DFT results

Task: estimate the DFT-PBE result for hexagonal InGaO3 (space group P63/mmc) (at 1.5 GPa).
Answer: hole effective mass mh* harmonically averaged over directions 1.531 m_e

Q: What does GFN1-xTB (tight binding) give for GaB4N5 (space group R3m, no. 160)?
A: The hole effective mass mh* harmonically averaged over directions is 2.777 m_e.

Q: What does DFT-PBEsol give for Sn3SiO8 (space group R-3) (-0.5% biaxial strain in the (0001) plane) (remark: doubtful)?
A: The hole effective mass mh* harmonically averaged over directions is 2.806 m_e.

Q: What does DFT-PBE give for Cd2ZnSe3 (space group I-4m2) (-3% biaxial strain in the (001) plane)?
A: The hole effective mass mh* harmonically averaged over directions is 0.154 m_e, the elastic strain energy is 8.775 meV/atom and the avg. in-plane stress (+ = tension) is -1.641 GPa.

Q: What does LAK give for a nanosheet of MoWS4 (in-plane uniaxial ε = +3%, ⊥ shortest lattice translation)?
A: The hole effective mass mh* harmonically averaged over directions is 2.173 m_e.

Task: estimate the r2SCAN+rVV10 result for zinc-blende cadmium selenide (space group F-43m, no. 216) ((001) plane strained biaxially by +1%).
Answer: hole effective mass mh* harmonically averaged over directions 0.213 m_e, elastic strain energy 0.626 meV/atom and avg. in-plane stress (+ = tension) 0.383 GPa
Measurements on unstrained CdSe (P63mc) find a hole mass of 0.6 m_e.

Q: What does DFT-PBE give for Pb2HfZrO6 (space group P4/mmm, no. 123) (remark: doubtful)?
A: The hole effective mass mh* harmonically averaged over directions is 0.460 m_e.

Q: What does DFT (LDA) give for MgHf2O5 (space group Cmcm) (at 5 GPa) (remark: doubtful)?
A: The hole effective mass mh* harmonically averaged over directions is 0.992 m_e.

Task: estimate the DFT-PBEsol result for MgF2 (space group Pa-3) (at 10 GPa) (remark: doubtful).
Answer: hole effective mass mh* harmonically averaged over directions 2.746 m_e

Q: What does optB86b-vdW give for HfSi7C8 (space group Pm, no. 6)?
A: The hole effective mass mh* harmonically averaged over directions is 1.294 m_e.

Q: What does GFN1-xTB (tight binding) give for Mo4SeS7 (space group Cm, no. 8) ((001) plane strained biaxially by +2.25%) (remark: doubtful: it relaxed to a cell whose proportions differ from the given one's by over 8%)?
A: The hole effective mass mh* harmonically averaged over directions is 1.013 m_e, the elastic strain energy is 3.132 meV/atom and the avg. in-plane stress (+ = tension) is 1.136 GPa.

Q: What does WC give for HfZrGe2O8 (space group C2/m, no. 12)?
A: The hole effective mass mh* harmonically averaged over directions is 1.680 m_e.